an isolated neutral Rh–Ir atom pair (lowest state found, E(AB) − E(A) − E(B)) was studied in scalar-relativistic Hartree-Fock (remark: not checked against measurements; lacks spin-orbit coupling, which matters here), where its interaction energy (1.8 Å apart) equals 6.725 eV, its interaction energy (2 Å apart) equals 2.690 eV and its interaction energy (2.2 Å apart) equals 1.039 eV.

Within scalar-relativistic CCSD(T), an isolated neutral Al–Ca atom pair (lowest state found, E(AB) − E(A) − E(B)) (remark: not checked against measurements) is found to have an interaction energy (0.15 Å apart) of 9324.6 eV, an interaction energy (0.2 Å apart) of 5358.9 eV, an interaction energy (0.25 Å apart) of 3369.4 eV, an interaction energy (0.3 Å apart) of 2291.6 eV, an interaction energy (0.4 Å apart) of 1185.6 eV and an interaction energy (0.45 Å apart) of 856.0 eV.

an isolated neutral S–Hg atom pair (lowest state found, E(AB) − E(A) − E(B)) was studied in scalar-relativistic MP2 (remark: not checked against measurements), where its interaction energy (0.45 Å apart) equals 2507.2 eV, its interaction energy (0.5 Å apart) equals 1820.6 eV, its interaction energy (0.7 Å apart) equals 615.3 eV, its interaction energy (0.8 Å apart) equals 371.5 eV, its interaction energy (0.9 Å apart) equals 226.1 eV and its interaction energy (1 Å apart) equals 140.1 eV.

an isolated neutral Mn–Sr atom pair (lowest state found, E(AB) − E(A) − E(B)) was studied in scalar-relativistic MP2 (remark: not checked against measurements; less sure, as one determinant describes the pair poorly; far from CCSD(T), as second order isn't enough), where its interaction energy (1.8 Å apart) equals 3.579 eV.

an isolated neutral Os–Au atom pair (lowest state found, E(AB) − E(A) − E(B)) was studied in scalar-relativistic r2SCAN (remark: not checked against measurements), where its interaction energy (1 Å apart) equals 323.6 eV and its interaction energy (1.1 Å apart) equals 200.1 eV.

Within scalar-relativistic r2SCAN, an isolated neutral Ar–Ba atom pair (lowest state found, E(AB) − E(A) − E(B)) (remark: not checked against measurements) is found to have an interaction energy (1.2 Å apart) of 91.83 eV, an interaction energy (1.3 Å apart) of 65.04 eV, an interaction energy (1.4 Å apart) of 46.84 eV, an interaction energy (1.5 Å apart) of 33.91 eV, an interaction energy (1.6 Å apart) of 24.40 eV and an interaction energy (1.8 Å apart) of 12.75 eV.

an isolated pair of neutral Be and Hf atoms (lowest electronic state found, relative to the separate atoms) was studied in scalar-relativistic r2SCAN (remark: not checked against measurements; lacks spin-orbit coupling, which matters here), where its interaction energy (1.3 Å apart) equals 9.640 eV, its interaction energy (1.4 Å apart) equals 6.511 eV, its interaction energy (1.5 Å apart) equals 4.451 eV, its interaction energy (1.6 Å apart) equals 3.040 eV, its interaction energy (1.8 Å apart) equals 1.354 eV and its interaction energy (2 Å apart) equals -0.210 eV.

Within scalar-relativistic CCSD(T), an isolated neutral C–Mo atom pair (lowest state found, E(AB) − E(A) − E(B)) (remark: not checked against measurements) is found to have an interaction energy (0.9 Å apart) of 59.52 eV, an interaction energy (1 Å apart) of 31.64 eV, an interaction energy (1.1 Å apart) of 15.68 eV, an interaction energy (1.2 Å apart) of 6.329 eV, an interaction energy (1.3 Å apart) of 0.857 eV and an interaction energy (1.4 Å apart) of -2.266 eV.

Within scalar-relativistic ωB97M-V, an isolated neutral F–Cr atom pair (lowest state found, E(AB) − E(A) − E(B)) (remark: not checked against measurements) is found to have an interaction energy (0.125 Å apart) of 10608.9 eV, an interaction energy (0.15 Å apart) of 7711.4 eV, an interaction energy (0.2 Å apart) of 4408.0 eV, an interaction energy (0.25 Å apart) of 2733.0 eV, an interaction energy (0.3 Å apart) of 1817.4 eV and an interaction energy (0.35 Å apart) of 1275.7 eV.

an isolated neutral Zn–W atom pair (lowest state found, E(AB) − E(A) − E(B)) was studied in scalar-relativistic ωB97M-V (remark: not checked against measurements; lacks spin-orbit coupling, which matters here), where its interaction energy (1.6 Å apart) equals 12.69 eV, its interaction energy (1.8 Å apart) equals 5.465 eV, its interaction energy (2 Å apart) equals 1.990 eV, its interaction energy (2.2 Å apart) equals 0.403 eV and its interaction energy (2.4 Å apart) equals -0.249 eV.

Within scalar-relativistic MP2, an isolated neutral Mn–As atom pair (lowest state found, E(AB) − E(A) − E(B)) (remark: not checked against measurements) is found to have an interaction energy (0.4 Å apart) of 2656.6 eV, an interaction energy (0.45 Å apart) of 1839.6 eV, an interaction energy (0.5 Å apart) of 1313.9 eV, an interaction energy (0.6 Å apart) of 732.3 eV, an interaction energy (0.7 Å apart) of 443.6 eV and an interaction energy (0.8 Å apart) of 275.0 eV.

Within scalar-relativistic ωB97M-V, an isolated neutral Si–Xe atom pair (lowest state found, E(AB) − E(A) − E(B)) (remark: not checked against measurements) is found to have an interaction energy (0.6 Å apart) of 841.2 eV, an interaction energy (0.7 Å apart) of 514.8 eV, an interaction energy (0.8 Å apart) of 323.1 eV, an interaction energy (0.9 Å apart) of 212.6 eV, an interaction energy (1 Å apart) of 145.9 eV and an interaction energy (1.1 Å apart) of 102.8 eV.